Calculated properties

compound	space group	system	theory	ΔE_sub [eV]
δ-Pd₂Al₃	-	Cd_Al (6-fold site), 1/18 substitution	GGA-PBE	1.29
Ba₃SrMo₄O₁₆	P1, no. 1	N_O (site 16 of 16), 1/32 substitution	r2SCAN meta-GGA	5.16